| Compound | Symmetry | Functional | Result |
|---|---|---|---|
| Sr2La6Cu3IrO16 | C2/m | r²SCAN | nearest neighbours (Cu–O) 1.90 Å; nearest neighbours (Ir–O) 1.97 Å; nearest neighbours (La–O) 2.28 Å; nearest neighbours (Sr–O) 2.40 Å |
| VRh6Pd | P4/mmm | r²SCAN | electrons per atom (filled shells, V 3d) 3.7; band centre from the Fermi level (filled shells, V 3d) -2.41 eV; electrons per atom (filled shells, Rh 4d) 8.2; band centre from the Fermi level (filled shells, Rh 4d) -2.97 eV; electrons per atom (filled shells, Pd 4d) 9.2; band centre from the Fermi level (filled shells, Pd 4d) -3.30 eV |
| thallium manganese protactinium telluride (Tl3Mn2PaTe6) | C2/m | r2SCAN+rVV10 | calculated least direct gap 0.88 eV; calculated band gap with spin-orbit coupling 0.68 eV |
| zirconium germanide (Zr2Ge) | I4/mmm | r²SCAN | width of hyperbolic range 0.00 eV; mean interband ε2 from 800 to 2500 nm 33 |
| GdYW2Si2C | Cm | r²SCAN | sizes of spin moments (with spin-orbit coupling, Gd) 6.97 μB |
| intermetallic Sr2RhGa | R3m | r2SCAN+rVV10 | wavelength (dip in reflectance) 480 nm; reflectance (dip in reflectance) 48 % |
| gadolinium cadmium aluminum sulfide (Gd3CdAlS7) | P6_3 | r²SCAN | mean spins with what they induce (Gd) 7 μB |
| Na4SiS4 | P-42_1c | r²SCAN | electrons per atom (filled shells, Si 3p) 2.2; electrons per atom (filled shells, S 3p) 5.0; band centre from the valence band top (filled shells, S 3p) -1.62 eV |
| intermetallic Sc5Pd4Zn | P4/mmm | r²SCAN | wavelength (dip in reflectance) 420 nm; reflectance (dip in reflectance) 27 % |
| Ca2NiRh4B4 | Fmmm | r²SCAN | elastic constant (C44) 89.5 GPa; elastic constant (C55) 92.3 GPa; elastic constant (C66) 77.5 GPa |
| Cu2MnI4 | P-42m | r2SCAN+U+rVV10 | volume 31.4 Å³/atom |
| Rb3Au2I | I4/mmm | r²SCAN | nearest neighbours (Rb–Au) 3.47 Å; nearest neighbours (Rb–I) 3.57 Å |
| samarium europium beryllium oxide (Sm2EuBeO5) | P2_1/c | r2SCAN shifted to the HSE06 gap | refractive index at 589 nm (along b) 2.13; refractive index at 589 nm (nearly perpendicular to the ab plane) 2.14; refractive index at 589 nm (at 3° from a) 2.18 |
| TaTe3 | P21/m | r2SCAN+rVV10 | plasma frequency 1.50 eV; rms Fermi velocity 3.36 ×10⁵ m/s; resistivity times mean free path 79.4 ×10⁻¹⁶ Ω m²; lowest plasma frequency 0.95 eV; highest plasma frequency 2.14 eV; resistivity times mean free path along best axis 45.0 ×10⁻¹⁶ Ω m² |
| palladium tin selenide (Pd4SnSe8) | F-43m | r²SCAN | volume 24.0 Å³/atom |
| Ba2ZnB2S6 | C2/m | r²SCAN | calculated band gap 1.43 eV |